Formula, Symmetry, Case, Theory, Remark, Maximum power factor divided by relaxation time at 300 K [×10¹⁰ W/(m K² s)], Maximum power factor divided by relaxation time at 600 K [×10¹⁰ W/(m K² s)], Maximum power factor divided by relaxation time at 900 K [×10¹⁰ W/(m K² s)]
ZrSnO₄, C2/c, positive charge carriers (holes), HSE06 with spin–orbit coupling, -, 12, 36, 48
Y₃GaO₆, Cmc2₁, electron transport, HSE06 with spin–orbit coupling, -, 2.8, 7.5, 13
MgAl₂Se₄, R3̄m, positive charge carriers (holes), HSE06 with spin–orbit coupling, -, 3.6, 14, 28
ScTiTaO₆, P4₂nm, positive charge carriers (holes), HSE06 with spin–orbit coupling, -, 6.0, 15, 26
YAuO3, Pbcm, electrons, HSE06 with spin–orbit coupling, -, 21, 34, 43
YS₂, C2/m, positive charge carriers (holes), r²SCAN with spin–orbit coupling, -, 13, 36, 57
PbSb2O6-type SrSb2O6, P-31m, electrons, HSE06 with spin–orbit coupling, -, 2.7, 7.5, 13
ordered HfSe₁.₅S₀.₅, P3̄m1, electron transport, r²SCAN with spin–orbit coupling, "The undoped crystal's own electrons and holes change the coefficient by 10 μV/K or more up to 10¹⁸ per cm³ at 600 K and up to 10¹⁹ at 900 K, and the second set's often at heavier doping and lower temperature too. Those values hang on the gap, and on giving electrons and holes the same relaxation time. r2SCAN usually makes a gap too narrow. HSE06 gives these bands a gap of 1.05 eV", 14, 47, 83
Sr₃Se₂S, Immm, electron transport, HSE06 with spin–orbit coupling, -, 10, 27, 48
Na₂SnO₃, C2/c, electron transport, HSE06 with spin–orbit coupling, -, 2.5, 6.8, 12
monazite-type SrSeO₄, -, electron transport, HSE06 with spin–orbit coupling, -, 2.9, 8.0, 14
ordered Sn₀.₂₅Ge₀.₂₅Si₀.₅, I4̄2d, electron transport, r²SCAN with spin–orbit coupling, "The undoped crystal's own electrons and holes change the coefficient by 10 μV/K or more up to 10¹⁹ per cm³ at 900 K, and the second set's often at heavier doping and lower temperature too. Those values hang on the gap, and on giving electrons and holes the same relaxation time. r2SCAN usually makes a gap too narrow. HSE06 gives these bands a gap of 0.97 eV", 21, 75, 140
SbS2, C2/m, electrons, HSE06 with spin–orbit coupling, -, 12, 39, 65
AuInS, P2₁/c, electron transport, HSE06 with spin–orbit coupling, -, 11, 32, 60
pyrite-type PbO2, Pa-3, electrons, HSE06 with spin–orbit coupling, "Its coefficient falls faster with doping than any band allows, so the sums have failed", 0.77, 2.7, 4.8
Na₃Sn₂ClF₆, R3̄c, positive charge carriers (holes), HSE06 with spin–orbit coupling, -, 28, 50, 61